HSE06 gives an atomically thin sheet of NbWS₃Se (remark: doubtful) a work function Φ of 6.07 eV.
PBEsol predicts that NiSn(10-11) in P6/mmm, No. 191 (8.3 Å thick film) has a N(E) within ~0.2 eV of EF of 0.732 states/eV per atom.